Computed values

With DFT (PBEsol), we obtain for SnTaNbO6 (Cm) (-1% biaxial strain in the (001) plane) (remark: without LO-TO splitting) a highest zone-center phonon of 809 cm⁻¹.
Calculations on NbCu2Al3 (P4/mmm) (on the lattice of NbPd2Al3) with hybrid DFT (HSE06) yield a calculated band gap of 0.00 eV.
Calculations on beta-zirconium monosilicide (under biaxial strain of +3% in the (010) plane) with DFT (PBEsol) (remark: doubtful) yield a mean Fermi velocity of 3.987 10⁵ m/s.
Calculations on Sr2AuSb (Amm2) with PET-OMat-S (machine-learned potential) yield a lowest optical phonon at the zone centre (negative if imaginary) of 49.96 cm⁻¹.
Calculations on SrHSI (P6_3mc) with DFT (PBEsol) yield a volume of 28.7 Å³ per atom.
Calculations on TiVMo2N2 (Imm2) with DFT (LDA) yield a formation energy of -1.01 eV per atom.
With DFT (PBEsol), we obtain for Ag4ICl3 (Pm-3m) a formation energy of -0.38 eV per atom.
Calculations on MoAl4 (R-3m) with MS1 yield a volume of 16.1 Å³ per atom.
Calculations on Pb2Zn2SSe3 (Pm) with MACE-MPA-0 (machine-learned potential) yield a volume of 24.9 Å³ per atom.
With hybrid DFT (HSE06), we obtain for InGa4P3Sb2 (R3m) (under biaxial strain of +3% in the (0001) plane) a volume of 25.9 Å³ per atom.
Calculations on RbLiCl2 (Cmcm) with DFT (PBEsol) yield a lowest optical phonon at the zone centre (negative if imaginary) of 14.07 cm⁻¹, a mean electronic relative permittivity of 2.545 and a long-wavelength refractive index (mean over directions) of 1.595.
Calculations on Sb2S2Se (R-3m) (2 GPa) with HSE06+D3 yield a lattice constant a of 3.879 Å, a lattice constant c of 27.53 Å, a density of 5.369 g/cm³, a mean distance to the nearest neighbour of 2.698 Å, a shortest distance from S to its first shell of neighbours of 2.638 Å and a longest distance from S to its first shell of neighbours of 2.638 Å.